[PBEsol] Mo2MnFe (P4/mmm): density of states within about 0.2 eV of the Fermi energy = 1.169 states/eV per atom, mean Fermi velocity ⟨vF⟩ = 2.528 10⁵ m/s, spin polarization around the Fermi energy = 19.73 %, maximum spin magnetic moment on a single atom = 1.826 μB
[r2SCAN] hexagonal Cu2Mn3NbO8 (P6_3mc, hexagonal): theoretical Eg sampled on the k-grid (possibly larger than the full-zone gap, set to 0 when less than 0.1 eV) = 0.00 eV
[PBE] orthorhombic NbCoP (Pnma, orthorhombic): magnetic moment = 0.0 μB/atom
[PBEsol] monoclinic ordered SbP0.5As1.5Ga (Pm, monoclinic): crystallographic density Dx = 5.176 g/cm^3, mean distance to the closest neighbouring atom = 2.456 Å, cell parameter a = 5.350 Å, lattice parameter b = 3.903 Å, unit-cell edge length c = 9.952 Å, conventional unit-cell parameter β = 99.57 deg
[AM05] Sr2CaTi2O7 (I4mm), +2.25% biaxial strain in the (100) plane: theoretical band gap = 1.8 eV
[HSEsol] FeO (I-4m2): magnetic moment = 0.0 μB/atom
[LDA] tetragonal RuCoNi (I4mm, tetragonal): density of states within about 0.2 eV of the Fermi energy = 1.417 states/eV per atom, mean Fermi velocity ⟨vF⟩ = 2.988 10⁵ m/s, spin polarization around the Fermi energy = -6.25 %, maximum spin magnetic moment on a single atom = 0.748 μB
[r2SCAN+D4] ordered InSe0.5S0.5, 2D form, +2.4% biaxial strain in its plane (remark: doubtful): valence band maximum below the vacuum level = 6.4 eV
[MACE-MPA-0 (machine-learned potential)] tetragonal TaSbS5 (I4mm, tetragonal): lowest zone-center optical phonon frequency (negative if imaginary) = -74.97 1/cm
[PET-MAD-S 1.6 (machine-learned potential)] hexagonal ordered Na0.75Li0.25S (P-6m2, hexagonal), -3% uniaxial strain along [0001]: elastic strain energy = 3.203 meV/atom, uniaxial stress σ (positive in tension) = -1.699 GPa
[PBE] orthorhombic TiSi (titanium monosilicide) (Cmmm, orthorhombic), +1.5% biaxial strain in the (001) plane: lowest zone-center optical phonon frequency (negative if imaginary) = 126.6 1/cm
[r2SCAN] rhombohedral ordered Mg0.5Zn0.5O (R-3m, rhombohedral), +2% uniaxial strain along [0001]: atomic volume = 10 Å³ per atom